Computed values

crystal	symmetry	system	method	remark	result
4H-SiC	-	magnesium–phosphorus complex (Mg(Si)–P(C)), in its lowest form at each charge	DD-r²SCAN	not checked against measurements	lowest principal value of the force dipole tensor at defect charge q = 0 (positive when it dilates the crystal) 18.1 eV; middle principal value of the elastic dipole tensor P_ij at q = 0 (positive = expands the crystal) 27.7 eV; largest principal value of the elastic dipole tensor in charge state 0 (positive for lattice expansion) 31.7 eV
monoclinic HfO2	P21/c	S on O's site next to Sn on Hf's site, charge +1, spin 1/2, on the O site with 3 Hf at a mean 2.08 Å, about C1 symmetry, nucleus: O with 2 Hf at 2.08 to 2.09 Å, 1 Sn at 2.22 Å and 1 S at 2.37 Å, 2.37 Å from the atom with the most spin	DFT-HSE06	this charge is never the stable one	¹⁷O Fermi contact term -58.4 MHz; uniaxial hyperfine constant b of the oxygen-17 nucleus (A∥ = a + 2b) -58.5 MHz; quadrupolar coupling constant χ of oxygen-17 -4.59 MHz; nuclear quadrupole coupling asymmetry η 0.19; spin-up minus spin-down electron count in the atom's Voronoi cell 0.350 electrons; N_s↑ − N_s↓ in the atom's PAW sphere 0.009 electrons
AlH2I on the Al-terminated (10-11) surface of Ni2Al3	-	-	optB88-vdW//rev-vdW-DF2	the same calculation in rev-vdW-DF2 missed its lab check	ΔE_ads (negative for stable adsorption) -2.55 eV; formation energy referenced to solid Al and gas-phase HI and H2 -2.80 eV
B substituting for Si at the Σ9 (221)[1-10] symmetric tilt grain boundary in diamond-cubic Si	-	most stable site, charge 0, one solute atom per 1.33 nm²	DFT-r2SCAN	a carrier is delocalized, so it depends on the cell's size	closest B-Si separation at the solute atom 2.03 Å; Bader charge on the B solute atom -1.74 e; volume of the Voronoi polyhedron around the B solute 14.2 Å^3
InAs (F-43m) with Sc on 3.12% of the In sites (5.6×10²⁰ cm⁻³)	-	periodic array of neutral dopants, at the undoped r2SCAN+rVV10 lattice, no spin-orbit coupling	TASK on r²SCAN geometries	not checked against measurements	ΔE_VBM (doped minus undoped, host cores aligned) -0.073 eV; valence-band-edge spectral weight after doping 95 %; atom-projected weight of Sc at the valence band edge E_V 2.6 %; conduction-band shift ΔE_c relative to the undoped crystal, aligned at the host cores 0.104 eV; spectral weight P_Km(k) of the conduction band edge state 95 %; Sc share of the CB edge 0.4 %
rutile TiO2/SiO2 (101) superlattice	-	3 and 1 cation planes in turn, stress-free, space group P21/c, the ideal rutile cell's axes	PBEsol on r²SCAN+rVV10 geometries	not checked against measurements	average BEC of O along a -2.71 e; mean O BEC along b -2.79 e; mean oxygen Born dynamical charge along c -3.21 e
an O vacancy near the interface of amorphous La2O3 on amorphous SiO2	-	1.6 Å into the amorphous SiO2 from interface 1, at a site bonded to 2 Si, Fermi level at the VBM of amorphous La2O3, against O2 molecules	DFT-HSE06	one site in one model; the defect moves or rebonds away from this site; not converged with the cell's size; not checked against measurements	formation energy (q = +2) 0.46 eV
(101)-oriented α-cristobalite SiO2 with a single-silanol surface concentration of 4.9 × 10¹⁴ cm⁻²	-	O atom (in H5O3Si2; bonded to 2 O) of the adsorbed product of the step O-SiH2(SiH3)* + O3 → O-SiH(SiH3)(OOOH)* (earlier: Si3H8 binds at O-H and loses SiH3 as SiH4), coverage 0.61 per nm²	HSE06 ΔSCF on r²SCAN+rVV10 geometries	not checked against measurements; the product may have lower forms; less sure, as electrons probably drifted into a level that the hole pulls down	O 1s binding energy shift referenced to O bonded to 2 O in the free O3 molecule -6.89 eV
tetragonal HfSiO4	I4_1/amd	phosphorus–vacancy complex (P(Si)–v(Hf)), charge 0, spin 1/2, about C1 symmetry, nucleus: Hf with 8 O at 1.97 to 2.36 Å, 2.36 Å from the atom with the most spin	r²SCAN on HSE06 geometries	this charge is never the stable one; the isotropic part lacks core polarization	¹⁷⁷Hf isotropic hyperfine parameter a_iso -12.0 MHz; dipolar ¹⁷⁷Hf hyperfine coupling constant T (A∥ = a_iso + 2T) -0.54 MHz
rutile SnO2	P4_2/mnm	niobium–zinc complex (Nb(Sn)–Zn(Sn)), in its lowest form at each charge	DFT-HSE06	not checked against measurements	lowest eigenvalue of the elastic dipole tensor in charge state -1, with the Fermi level at the VBM (positive for lattice expansion) -2.4 eV; middle eigenvalue of the elastic dipole tensor, charge state -1, E_F at the valence band maximum (positive for lattice expansion) -1.6 eV; elastic dipole tensor, max. principal value (q = -1, E_F at VBM, > 0 for expansion) 2.4 eV
metal–ferroelectric–metal stack (P4mm PbZr0.5Ti0.5O3 (001) film, CoAl (001) electrodes with Co termination, short-circuited)	-	16 cation planes thick, ending in (Zr,Ti)O2 below and PbO above, ordered alloy, CsCl-type CoAl strained to fit the film, abrupt single-domain model, polarized away from the top interface	r²SCAN+rVV10	not checked against measurements; sensitive to spin; a band edge is near the Fermi level in r2SCAN+rVV10, so carriers may spill into the film	electric displacement field at the center of the film 71.7 μC/cm²
amorphous indium gallium zinc oxide with an atomic ratio of In:Ga:Zn = 5:1:3	-	O atom (bonded to 3 In; 3.91 Å from the defect) at interstitial H (charge +1; as a hydroxyl; nearest metals Ga at 2.3 Å, In at 2.5 Å, Ga at 2.8 Å, In at 2.9 Å and Zn at 3.0 Å)	LAK on r²SCAN geometries	such values missed their lab check; a learned potential made the glass; includes a lasting rearrangement of the glass	oxygen-17 quadrupolar coupling C_Q 4.88 MHz
amorphous indium gallium zinc oxide with an atomic ratio of In:Ga:Zn = 1:4:1	-	O atom (bonded to 2 Ga and 1 Zn; 1.67 Å from the defect) at an O vacancy (charge +2; the missing O was bonded to 2 Ga and 1 Zn; nearest metals Ga at 1.9 Å, Zn at 2.1 Å, Ga at 2.6 Å, Ga at 3.4 Å and Ga at 3.4 Å)	DFT-r2SCAN	such values missed their lab check; a learned potential made the glass; includes a lasting rearrangement of the glass	oxygen-17 quadrupolar coupling C_Q 6.66 MHz; asymmetry parameter of the nuclear quadrupole interaction 0.46
gaseous HfOF	-	name: fluorooxohafnium	G0W0@ωB97X-D3(BJ)//ωB97X-D3(BJ)	not checked against measurements	E_B of occupied level 1 (numbered from the HOMO, degenerate levels grouped) 8.0 eV; E_B of occupied level 2 (numbered from the HOMO, degenerate levels grouped) 11.3 eV; E_B of occupied level 3 (numbered from the HOMO, degenerate levels grouped) 11.4 eV; E_B of occupied level 4 (numbered from the HOMO, degenerate levels grouped) 14.8 eV; E_B of occupied level 5 (numbered from the HOMO, degenerate levels grouped) 15.4 eV; E_B of occupied level 6 (numbered from the HOMO, degenerate levels grouped) 26.4 eV
reaction Rh(Me-amd)(CO)* → Rh(Me-amd)* + CO* on Si-terminated MnP-type RhSi(011) (axes b < a < c) precovered with 15.2 Si per nm²	-	1.58 nm² cell, Me-amd: N,N'-dimethylacetamidinate	RPBE//rev-vdW-DF2	the surface itself rearranges; the barrier may be far too high, as the path may not begin at the reactant's lowest pose	reverse barrier height, E_b,rev, from products at infinite separation on the surface 0.14 eV
lone vanadium atom on a free-standing one-layer GaS membrane with one missing S atom in the top face	-	-	r²SCAN+rVV10	not checked against measurements	ΔE‡ for passage through the sheet from the most stable site 2.76 eV